Simulation summary

We ran r2SCAN meta-GGA on substitutional N on the O site next to substitutional Si on the Ga site in beta-Ga₂O₃ (defect charge 0, 4-fold O site (O–Ga 1.87–2.07 Å) and 4-fold Ga site (Ga–O 1.84–1.87 Å)) (remark: such values missed their lab check) and found that its ΔEB(O 1s) relative to the perfect crystal (initial state, mean of 2 atoms 2.1 Å from the defect centre) is 0.50 eV, its O 1s initial-state CLS (binding-energy scale, perfect-crystal reference) of one atom at a distance of 2.2 Å from the defect centre is 0.33 eV, its ΔEB(O 1s) relative to the perfect crystal (initial state, mean of 2 atoms 3.0 Å from the defect centre) is -0.20 eV, its ΔEB(O 1s) relative to the perfect crystal (initial state, mean of 2 atoms 3.1 Å from the defect centre) is -0.12 eV, its ΔEB(O 1s) relative to the perfect crystal (initial state, mean of 2 atoms 3.4 Å from the defect centre) is -0.25 eV and its O 1s initial-state CLS (binding-energy scale, perfect-crystal reference) of one atom at a distance of 3.5 Å from the defect centre is -0.22 eV.

When substitutional Si on the Hf site next to a vacant O site in ordered Hf₀.₅Zr₀.₅O₂ (Pc, #7) (polar orthorhombic, layer-by-layer Hf/Zr ordering on (001), defect charge -2, O site (nearest neighbors: 2 Hf at 2.04–2.13 Å, 1 Zr at 2.17 Å)) is calculated with r2SCAN meta-GGA (remark: such values missed their lab check), the ΔEB(O 1s) relative to the perfect crystal (initial state, mean of 3 atoms 3.2 Å from the defect centre) is -0.16 eV, the initial-state O 1s core-level binding-energy shift relative to the perfect crystal (single atom 3.3 Å from the defect center, lower value of the 2 inequivalent sites at that distance) is -0.83 eV, the initial-state O 1s core-level shift (CLS, binding-energy scale) from pristine bulk for one atom in the shell 3.3 Å from the defect center, higher in value of the shell's 2 site classes is 0.08 eV and the O 1s initial-state CLS (binding-energy scale, perfect-crystal reference) of one atom at a distance of 3.6 Å from the defect centre is -0.18 eV.

When interstitial Co in alpha-Al2O3 (R-3c) (charge +3) is calculated with r2SCAN meta-GGA (remark: such values missed their lab check), the ΔEB(O 1s) relative to the perfect crystal (initial state, mean of 6 atoms 1.9 Å from the defect centre) is 2.49 eV and the O 1s initial-state CLS (binding-energy scale, perfect-crystal reference) of one atom at a distance of 3.3 Å from the defect centre is 1.19 eV.

When substitutional Cl on the O site in monoclinic ZrO₂ (P2₁/c, #14) (q = -1, 3-fold coordinated O site, host O–Zr bond lengths 2.05–2.16 Å) is calculated with r2SCAN meta-GGA (remark: such values missed their lab check), the O 1s initial-state CLS (binding-energy scale, perfect-crystal reference) of one atom at a distance of 2.6 Å from the defect centre is -0.26 eV, the initial-state O 1s core-level binding-energy shift relative to the perfect crystal (single atom 2.7 Å from the defect center, lower value of the 2 inequivalent sites at that distance) is -0.23 eV, the initial-state O 1s core-level shift (CLS, binding-energy scale) from pristine bulk for one atom in the shell 2.7 Å from the defect center, higher in value of the shell's 2 site classes is 0.00 eV, the initial-state O 1s core-level binding-energy shift relative to the perfect crystal (single atom 2.8 Å from the defect center, lower value of the 2 inequivalent sites at that distance) is -0.10 eV, the initial-state O 1s core-level shift (CLS, binding-energy scale) from pristine bulk for one atom in the shell 2.8 Å from the defect center, higher in value of the shell's 2 site classes is 0.03 eV and the O 1s initial-state CLS (binding-energy scale, perfect-crystal reference) of one atom at a distance of 2.9 Å from the defect centre is -0.23 eV.

When substitutional Y on the Hf site next to a H interstitial in monoclinic HfO₂ (P2₁/c, #14) (net charge 0 e) is calculated with r2SCAN meta-GGA (remark: such values missed their lab check), the O 1s initial-state CLS (binding-energy scale, perfect-crystal reference) of one atom at a distance of 5.1 Å from the defect centre is 0.20 eV.

When a vacancy of Zr in ZrSiO4 (I41/amd) (charge -4) is calculated with r2SCAN meta-GGA (remark: such values missed their lab check), the ΔEB(O 1s) relative to the perfect crystal (initial state, mean of 4 atoms 2.2 Å from the defect centre) is -2.25 eV and the ΔEB(O 1s) relative to the perfect crystal (initial state, mean of 4 atoms 2.5 Å from the defect centre) is -2.00 eV.

When Pb on Si's site in α-quartz SiO2 (P3221) (charge 0) is calculated with r2SCAN meta-GGA (remark: such values missed their lab check), the ΔEB(O 1s) relative to the perfect crystal (initial state, mean of 4 atoms 2.0 Å from the defect centre) is 0.12 eV, the O 1s initial-state CLS (binding-energy scale, perfect-crystal reference) of one atom at a distance of 3.4 Å from the defect centre is 0.16 eV, the O 1s BE(defective) − BE(pristine), initial state only, 4-atom mean for the lower-valued of 2 kinds of site at 3.5 Å from the defect centre is 0.11 eV, the initial-state O 1s core-level shift (CLS, binding-energy scale) from pristine bulk for one atom in the shell 3.5 Å from the defect center, higher in value of the shell's 2 site classes is 0.15 eV and the O 1s initial-state CLS (binding-energy scale, perfect-crystal reference) of one atom at a distance of 4.0 Å from the defect centre is -0.05 eV.

When substitutional Al on the Ga site next to a H interstitial in ZnGaInO₄ (P2/m, #10) (ordered rows of gallium and zinc, defect charge +1) is calculated with r2SCAN meta-GGA (remark: such values missed their lab check), the O 1s initial-state CLS (binding-energy scale, perfect-crystal reference) of one atom at a distance of 1.0 Å from the defect centre is 1.57 eV, the O 1s initial-state CLS (binding-energy scale, perfect-crystal reference) of one atom at a distance of 1.7 Å from the defect centre is 0.02 eV, the ΔEB(O 1s) relative to the perfect crystal (initial state, mean of 2 atoms 2.5 Å from the defect centre) is 0.14 eV, the O 1s initial-state CLS (binding-energy scale, perfect-crystal reference) of one atom at a distance of 2.6 Å from the defect centre is 0.67 eV, the ΔEB(O 1s) relative to the perfect crystal (initial state, mean of 2 atoms 3.0 Å from the defect centre) is 0.34 eV and the ΔEB(O 1s) relative to the perfect crystal (initial state, mean of 2 atoms 3.6 Å from the defect centre) is 0.66 eV.

We ran r2SCAN meta-GGA on a vacancy of N next to interstitial H in Si2N2O (Cmc21) (charge -2) (remark: such values missed their lab check) and found that its O 1s initial-state CLS (binding-energy scale, perfect-crystal reference) of one atom at a distance of 2.4 Å from the defect centre is -2.35 eV, its N 1s initial-state CLS (binding-energy scale, perfect-crystal reference) of one atom at a distance of 2.5 Å from the defect centre is -2.16 eV, its N 1s initial-state CLS (binding-energy scale, perfect-crystal reference) of one atom at a distance of 2.6 Å from the defect centre is -1.22 eV, its N 1s initial-state CLS (binding-energy scale, perfect-crystal reference) of one atom at a distance of 2.7 Å from the defect centre is -1.74 eV, its N 1s initial-state CLS (binding-energy scale, perfect-crystal reference) of one atom at a distance of 3.0 Å from the defect centre is -1.87 eV and its O 1s initial-state CLS (binding-energy scale, perfect-crystal reference) of one atom at a distance of 3.1 Å from the defect centre is -1.42 eV.

We ran r2SCAN meta-GGA on a H interstitial next to a H interstitial in zircon-type HfSiO₄ (net charge 0 e) (remark: such values missed their lab check) and found that its O 1s initial-state CLS (binding-energy scale, perfect-crystal reference) of one atom at a distance of 3.1 Å from the defect centre is 0.01 eV.

We ran r2SCAN meta-GGA on substitutional Cd on the Sn site in tetragonal rutile SnO₂ (net charge -2 e) (remark: such values missed their lab check) and found that its O 1s BE(defective) − BE(pristine), initial state only, 4-atom mean for the lower-valued of 2 kinds of site at 2.2 Å from the defect centre is -1.62 eV, its O 1s BE(defective) − BE(pristine), initial state only, 2-atom mean for the higher-valued of 2 kinds of site at 2.2 Å from the defect centre is -1.43 eV and its ΔEB(O 1s) relative to the perfect crystal (initial state, mean of 4 atoms 3.6 Å from the defect centre) is -0.62 eV.

We ran r2SCAN meta-GGA on substitutional Nb on the In site in bixbyite In₂O₃ (Ia3̄, #206) (q = +2, 6-fold coordinated In site, host In–O bond lengths 2.13–2.23 Å) (remark: such values missed their lab check) and found that its ΔEB(O 1s) relative to the perfect crystal (initial state, mean of 2 atoms 1.9 Å from the defect centre) is 1.23 eV, its ΔEB(O 1s) relative to the perfect crystal (initial state, mean of 2 atoms 2.0 Å from the defect centre) is 1.30 eV, its ΔEB(O 1s) relative to the perfect crystal (initial state, mean of 2 atoms 2.2 Å from the defect centre) is 0.93 eV and its ΔEB(O 1s) relative to the perfect crystal (initial state, mean of 2 atoms 3.8 Å from the defect centre) is 0.75 eV.

We ran r2SCAN meta-GGA on a H interstitial in rutile TiO₂ (P4₂/mnm, #136) (net charge +1 e) (remark: such values missed their lab check) and found that its O 1s initial-state CLS (binding-energy scale, perfect-crystal reference) of one atom at a distance of 4.0 Å from the defect centre is 0.14 eV, its ΔEB(O 1s) relative to the perfect crystal (initial state, mean of 2 atoms 4.2 Å from the defect centre) is 0.15 eV and its ΔEB(O 1s) relative to the perfect crystal (initial state, mean of 2 atoms 5.0 Å from the defect centre) is -0.07 eV.